| formula | space group | theory | ⟨V_Bader⟩(Cs) [Å³] | ⟨V_Bader⟩(Li) [Å³] | ⟨V_Bader⟩(Cd) [Å³] | ⟨V_Bader⟩(Br) [Å³] |
|---|---|---|---|---|---|---|
| monoclinic CdLiCsBr4 | P2_1/m | r2SCAN+rVV10 | 39.2 | 3.7 | 20.0 | 40.4 |